DFT results

When a surface Hf atom (bonded to 6 O and H; 1.4 Å below the adsorbate-free surface's top heavy atom; one of 3 alike) beside intact adsorbed Si2H6 on clean monoclinic HfO<sub>2</sub>(-111) slab (surface coverage 0.76 nm⁻²) is calculated with r2SCAN on r2SCAN+rVV10 geometries (remark: at best metastable, as a reacted form is lower), the ground-state Bader charge of Hf is 2.60 e, the QTAIM charge of Hf in the presence of the core hole, including the hole's charge is 2.70 e and the spread of the Hf 4f7/2 initial-state shifts across like atoms (highest minus lowest) is 0.26 eV.